Simulation summary

r²SCAN run on Al (Fm-3m, no. 225), pair of substitutional manganese (replacing aluminum) and interstitial hydrogen atoms, supercell of 108 sites, pair distance 1.73 Å, 3 shared host neighbours, H with 3 neighbouring Al finished: shortest hydrogen-aluminum distance = 1.85 Å